Computed values

r2SCAN+rVV10 gives the reaction Al-O + HCl → Al-Cl + H-O of one molecule with one Al-O bond in amorphous Al2SiO5 (at one 1.75 Å bond picked as typical, with the attacked Al bonded to 4 O, and the leaving O to 1 Si and 2 Al at angles of 116° and 150° to the bond, before the molecule comes) (remark: a learned potential made the glass) a QTAIM charge of the attacked Al center of 2.48 e and a net atomic charge of the leaving O from Bader analysis of -1.68 e. r2SCAN+rVV10 predicts that the reaction Al-O + H2O → Al-OH + H-O of one molecule with one Al-O bond in amorphous LaAlO3 (at one 1.76 Å bond picked for a low transition state and for a low product, with the attacked Al bonded to 4 O, and the leaving O to 2 Al and 1 La at angles of 95° and 121° to the bond, at the transition state) (remark: a learned potential made the glass; other bonds change too; the attacked bond doesn't fully break) has a QTAIM charge of the attacked Al center of 2.47 e, a net atomic charge of the leaving O from Bader analysis of -1.57 e, a net Bader charge on the reacting molecule's O of -1.38 e and a Bader charge on the transferred H atom of 0.64 e. r2SCAN+rVV10 predicts that the reaction Al-O + H2 → Al-H + H-O of one molecule with one Al-O bond in Al₃O₃N in the amorphous state (at one 1.76 Å bond picked as typical, with the attacked Al bonded to 2 O and 2 N, and the leaving O to 3 Al at angles of 93° and 137° to the bond, at the transition state) (remark: a learned potential made the glass; other bonds change too; the attacked bond doesn't fully break) has a QTAIM charge of the attacked Al center of 2.43 e, a net atomic charge of the leaving O from Bader analysis of -1.56 e, a Bader charge of the molecule's attacking hydrogen of -0.70 e and a Bader charge on the transferred H atom of 0.56 e.